DFT results

With PET-MAD-S 1.6 (machine-learned potential), we obtain for Ca4Mg2BiAsSb2 (Pm) an E_form of -1.04 eV/atom.
Calculations on ordered Sn0.2Ge0.4Si0.4 (No. 44) with PET-OMAD-S (machine-learned potential) yield an E_form of 0.07 eV/atom.
With r2SCAN+D3(BJ)-ATM, we obtain for Ca4N2HCl (No. 166) an E_form of -1.45 eV/atom.
Calculations on ordered Cd0.5Zn0.5AlInO4 (No. 8) with GGA-PBEsol yield an E_form of -1.92 eV/atom.
With SG4, we obtain for AuPt6Sb (No. 225) an E_form of -0.11 eV/atom.
With r²SCAN, we obtain for Pd2SrSiAs (No. 107) an E_form of -0.85 eV/atom.
Calculations on ZrSiO4 (No. 119) with SevenNet-l3i5 (machine-learned potential) yield an E_form of -2.98 eV/atom. Experiment gives ZrSiO4 (phase not stated) a formation enthalpy of -2033.4 kJ/mol (298 K).
Calculations on Lu4Se3S3 (Pmc21) with LAK (remark: doubtful: it includes the strain energy of another functional's geometry) yield an E_form of -2.04 eV/atom.
With LDA, we obtain for Sn3CGe2 (No. 119) an E_form of 0.51 eV/atom.
With vdW-DF3-opt2, we obtain for TiNb3Ta4 (No. 123) an E_form of 0.02 eV/atom.
Calculations on V4N2PAs (No. 187) with TM yield an E_form of -0.90 eV/atom.
Calculations on Cd3CaF8 (No. 221) with LDA yield an E_form of -2.86 eV/atom.